Calculated properties

HSE06+SOC gives holes in ZnCN2 (space group R-3m) a Seebeck coefficient (1e+18 cm⁻³ doping, 300 K) of 722 μV K⁻¹, a Seebeck coefficient (1e+19 cm⁻³ doping, 300 K) of 524 μV K⁻¹, a Seebeck coefficient (1e+20 cm⁻³ doping, 300 K) of 326 μV K⁻¹ and a Seebeck coefficient (1e+21 cm⁻³ doping, 300 K) of 136 μV K⁻¹. r2SCAN+SOC gives electron carriers in SbAs3Se6 (space group P21/m) (remark: The undoped crystal's own electrons and holes change the coefficient by 10 μV/K or more up to 10¹⁸ per cm³ at 600 K and up to 10¹⁹ at 900 K, and the second set's often at heavier doping and lower temperature too. Those values hang on the gap, and on giving electrons and holes the same relaxation time. r2SCAN usually makes a gap too narrow. HSE06 gives these bands a gap of 0.91 eV) a Seebeck coefficient (1e+18 cm⁻³ doping, 300 K) of -422 μV K⁻¹, a Seebeck coefficient (1e+19 cm⁻³ doping, 300 K) of -230 μV K⁻¹, a Seebeck coefficient (1e+20 cm⁻³ doping, 300 K) of -68 μV K⁻¹ and a Seebeck coefficient (1e+21 cm⁻³ doping, 300 K) of -21 μV K⁻¹. r2SCAN+SOC predicts that holes in Li2O2 (space group Pnma) has a Seebeck coefficient (1e+18 cm⁻³ doping, 300 K) of 659 μV K⁻¹, a Seebeck coefficient (1e+19 cm⁻³ doping, 300 K) of 462 μV K⁻¹, a Seebeck coefficient (1e+20 cm⁻³ doping, 300 K) of 271 μV K⁻¹ and a Seebeck coefficient (1e+21 cm⁻³ doping, 300 K) of 111 μV K⁻¹. HSE06+SOC predicts that holes in wurtzite-kesterite ZnAg2SiS4 has a Seebeck coefficient (1e+18 cm⁻³ doping, 300 K) of 502 μV K⁻¹, a Seebeck coefficient (1e+19 cm⁻³ doping, 300 K) of 309 μV K⁻¹, a Seebeck coefficient (1e+20 cm⁻³ doping, 300 K) of 155 μV K⁻¹ and a Seebeck coefficient (1e+21 cm⁻³ doping, 300 K) of 88 μV K⁻¹. r2SCAN+SOC gives electron carriers in glaserite-type K3NaSe2O8 (space group P-3m1) a Seebeck coefficient (1e+18 cm⁻³ doping, 300 K) of -420 μV K⁻¹, a Seebeck coefficient (1e+19 cm⁻³ doping, 300 K) of -228 μV K⁻¹ and a Seebeck coefficient (1e+20 cm⁻³ doping, 300 K) of -77 μV K⁻¹. HSE06+SOC predicts that holes in BiRuTe (space group P21/c) has a Seebeck coefficient (1e+18 cm⁻³ doping, 300 K) of 492 μV K⁻¹, a Seebeck coefficient (1e+19 cm⁻³ doping, 300 K) of 299 μV K⁻¹, a Seebeck coefficient (1e+20 cm⁻³ doping, 300 K) of 138 μV K⁻¹ and a Seebeck coefficient (1e+21 cm⁻³ doping, 300 K) of 52 μV K⁻¹. r2SCAN+SOC predicts that holes in BiSrBaSbO6 (space group R3) has a Seebeck coefficient (1e+18 cm⁻³ doping, 300 K) of 654 μV K⁻¹, a Seebeck coefficient (1e+19 cm⁻³ doping, 300 K) of 456 μV K⁻¹, a Seebeck coefficient (1e+20 cm⁻³ doping, 300 K) of 262 μV K⁻¹ and a Seebeck coefficient (1e+21 cm⁻³ doping, 300 K) of 86 μV K⁻¹. r2SCAN+SOC predicts that electrons in Hg2TeO3 (space group Pma2) has a Seebeck coefficient (1e+18 cm⁻³ doping, 300 K) of -439 μV K⁻¹, a Seebeck coefficient (1e+19 cm⁻³ doping, 300 K) of -246 μV K⁻¹, a Seebeck coefficient (1e+20 cm⁻³ doping, 300 K) of -94 μV K⁻¹ and a Seebeck coefficient (1e+21 cm⁻³ doping, 300 K) of -60 μV K⁻¹. r2SCAN+SOC gives electron carriers in MoZnN2 (space group P63/mmc) (remark: The undoped crystal's own electrons and holes change the coefficient by 10 μV/K or more up to 10¹⁸ per cm³ at 600 K and up to 10¹⁹ at 900 K, and the second set's often at heavier doping and lower temperature too. Those values hang on the gap, and on giving electrons and holes the same relaxation time. r2SCAN usually makes a gap too narrow. HSE06 gives these bands a gap of 0.98 eV) a Seebeck coefficient (1e+18 cm⁻³ doping, 300 K) of -568 μV K⁻¹, a Seebeck coefficient (1e+19 cm⁻³ doping, 300 K) of -371 μV K⁻¹, a Seebeck coefficient (1e+20 cm⁻³ doping, 300 K) of -183 μV K⁻¹ and a Seebeck coefficient (1e+21 cm⁻³ doping, 300 K) of -55 μV K⁻¹. r2SCAN+SOC predicts that electrons in Cd7ZnTe8 (space group F-43m) has a Seebeck coefficient (1e+18 cm⁻³ doping, 300 K) of -198 μV K⁻¹ and a Seebeck coefficient (1e+19 cm⁻³ doping, 300 K) of -65 μV K⁻¹. r2SCAN+SOC predicts that holes in RhNaRb2F6 (space group Fm-3m) (remark: The holes are so heavy that they may hop rather than move in bands, which the calculation assumes) has a Seebeck coefficient (1e+18 cm⁻³ doping, 300 K) of 812 μV K⁻¹, a Seebeck coefficient (1e+19 cm⁻³ doping, 300 K) of 614 μV K⁻¹, a Seebeck coefficient (1e+20 cm⁻³ doping, 300 K) of 415 μV K⁻¹ and a Seebeck coefficient (1e+21 cm⁻³ doping, 300 K) of 213 μV K⁻¹. r2SCAN+SOC gives electron carriers in Sn4Bi2Se7 (space group C2/m) (remark: The undoped crystal's own electrons and holes change the coefficient by 10 μV/K or more up to 10²⁰ per cm³ at 300 K, up to 10²⁰ at 600 K and up to 10²¹ at 900 K, and the second set's often at heavier doping and lower temperature too. Those values hang on the overlap, and on giving electrons and holes the same relaxation time. r2SCAN can close a real gap. HSE06 gives these bands no gap) a Seebeck coefficient (1e+18 cm⁻³ doping, 300 K) of -57 μV K⁻¹, a Seebeck coefficient (1e+19 cm⁻³ doping, 300 K) of -66 μV K⁻¹, a Seebeck coefficient (1e+20 cm⁻³ doping, 300 K) of -96 μV K⁻¹ and a Seebeck coefficient (1e+21 cm⁻³ doping, 300 K) of -12 μV K⁻¹. HSE06+SOC gives electron carriers in Ta2O5 (space group Pmma) a Seebeck coefficient (1e+18 cm⁻³ doping, 300 K) of -466 μV K⁻¹, a Seebeck coefficient (1e+19 cm⁻³ doping, 300 K) of -271 μV K⁻¹, a Seebeck coefficient (1e+20 cm⁻³ doping, 300 K) of -106 μV K⁻¹ and a Seebeck coefficient (1e+21 cm⁻³ doping, 300 K) of -45 μV K⁻¹. HSE06+SOC gives holes in ZnK2Te2 (space group Ibam) a Seebeck coefficient (1e+18 cm⁻³ doping, 300 K) of 571 μV K⁻¹, a Seebeck coefficient (1e+19 cm⁻³ doping, 300 K) of 374 μV K⁻¹, a Seebeck coefficient (1e+20 cm⁻³ doping, 300 K) of 192 μV K⁻¹ and a Seebeck coefficient (1e+21 cm⁻³ doping, 300 K) of 62 μV K⁻¹. r2SCAN+SOC predicts that electrons in WMo2Se2S4 (space group P3m1) (remark: The undoped crystal's own electrons and holes change the coefficient by 10 μV/K or more up to 10¹⁹ per cm³ at 900 K, and the second set's often at heavier doping and lower temperature too. Those values hang on the gap, and on giving electrons and holes the same relaxation time. r2SCAN usually makes a gap too narrow. HSE06 gives these bands a gap of 1.08 eV) has a Seebeck coefficient (1e+18 cm⁻³ doping, 300 K) of -500 μV K⁻¹, a Seebeck coefficient (1e+19 cm⁻³ doping, 300 K) of -301 μV K⁻¹, a Seebeck coefficient (1e+20 cm⁻³ doping, 300 K) of -110 μV K⁻¹ and a Seebeck coefficient (1e+21 cm⁻³ doping, 300 K) of -49 μV K⁻¹. HSE06+SOC gives holes in In8As7P (space group F-43m) a Seebeck coefficient (1e+18 cm⁻³ doping, 300 K) of 440 μV K⁻¹, a Seebeck coefficient (1e+19 cm⁻³ doping, 300 K) of 248 μV K⁻¹, a Seebeck coefficient (1e+20 cm⁻³ doping, 300 K) of 98 μV K⁻¹ and a Seebeck coefficient (1e+21 cm⁻³ doping, 300 K) of 39 μV K⁻¹.